Calculated properties

1. tetragonal LaAcPa<sub>2</sub>O<sub>8</sub> (I-4m2): DFT (r2SCAN) 5d-projected electron count per La site in the occupied bands 1.1, lanthanum 5d band centre (filled states only, valence band top at zero) -2.44 eV, 4f-projected electron count per La site in the occupied bands 0.2, lanthanum 4f band centre (filled states only, valence band top at zero) -1.27 eV, 6d-projected electron count per Ac site in the occupied bands 1.1, actinium 6d band centre (filled states only, valence band top at zero) -2.42 eV